Calculated properties

A complex of an oxygen monovacancy and a gallium-for-aluminum substitution in θ-aluminium oxide (C2/m) (defect charge -1, electron spin 1/2, Al site with 4 Al–O bonds averaging 1.77 Å and O site with 3 O–Al bonds averaging 1.79 Å, symmetry approx. C1) was studied in HSE, where its net spin magnetization summed over all Al sites equals 0.51 electrons, its net spin magnetization summed over all Ga sites equals 0.17 electrons and its net spin magnetization summed over all O sites equals 0.33 electrons.
Within r2SCAN+rVV10 on r2SCAN geometries, interstitial Ti in a-SiCN:H with 21 at.% H (net charge +4, Fermi energy at midgap, cell average over ground-state sites) (remark: not checked against measurements; the glass is a bond-switching model; the guest binds to a flaw of the glass in some cells; the glass settled further in some cells) is found to have an E_sol vs. bulk Ti of 3.37 eV and a formation energy with μ_Ti set to the energy of an isolated Ti atom of -1.50 eV.
nitrogen on the oxygen site with added fluorine near the interface of a-SiO₂ on a-InGaZnO₄ (a-InGaZnO₄ side of interface 1, d = 1.3 Å) was studied in TASK (remark: one site in one model; a metastable level in HSE06; the glass itself may hold the carrier; includes a wider rearrangement of the stack; its depth differs with its charge; the same calculation in HSE06 missed its lab check), where its Fermi level above the amorphous InGaZnO₄ VBM at which charge states 0 and -1 have equal formation energy equals 0.42 eV.
B-O bond cleavage in the borosilicate glass cluster model B(OH)F-OSi(OH)₃ by HF together with HCl in aqueous solution (associative mechanism, 3 additional explicit waters, preformed etchant complex at 1 mol/L) was studied in PBE0-D3(BJ)/SMD//B3LYP-D4 (remark: this method missed its lab check; no saddle was found, so a constrained structure stands in for it), where its Gibbs energy ΔG at 25 °C of transition state 3 (boron–oxygen bond cleavage accompanied by hydrogen transfer) referenced to infinitely separated reactants equals 22.4 kJ/mol.
Within binary-encounter-Bethe (BEB) theory on G0W0 levels//ωB97X-D3(BJ), gaseous GaMe2(NMe3) (name: dimethyl(trimethylamine)gallium) (remark: not checked against measurements) is found to have a total ionisation cross section σ_ion for 50 eV electrons of 20.9 Å², a total ionisation cross section σ_ion for 70 eV electrons of 21.8 Å², a total ionisation cross section σ_ion for 100 eV electrons of 21.1 Å², a total ionisation cross section σ_ion for 200 eV electrons of 16.8 Å², a total ionisation cross section σ_ion for 500 eV electrons of 10.1 Å² and a total ionisation cross section σ_ion for 1000 eV electrons of 6.21 Å².
the gas-phase dissociative electron attachment e⁻ + Te(NH2)(NEt2) → Te(NEt2) + NH2⁻ was studied in B2GP-PLYP-D3(BJ)//ωB97X-D3(BJ) (remark: not checked against measurements), where its 0 K thermochemical threshold energy equals 1.46 eV.
Within rev-vdW-DF2//r2SCAN+rVV10, the reaction CH3* + H* → CH4(g) (recombinative desorption) at two bonded surface atoms (Ga-CH3 and As-H) on (110)-oriented GaAs with an otherwise clean surface and −1.5% in-plane biaxial strain (1.31 nm² slab cell) (remark: not checked against measurements) is found to have a reaction energy ΔEr to the isolated products of -0.33 eV, an energy of reaction to the adsorbed products (desorption not included) of -0.46 eV and a product desorption energy of 0.13 eV.
the reaction Ru(C2H5)Cp(CO)2* → Ru(C2H5)Cp(CO)* + CO* on Ru(0001) precovered with 5.0 C2H5 per nm² (simulation cell of 1.59 nm² in the surface plane) was studied in rev-vdW-DF2 (remark: this method missed its lab check on clean surfaces' barriers; the layer rearranges into a higher form than its reference, and a lower one may exist; the search may have missed a lower arrangement of the layer; any barrier to entering the layer is left out), where its transition-state energy relative to the gas-phase reactant equals -0.49 eV.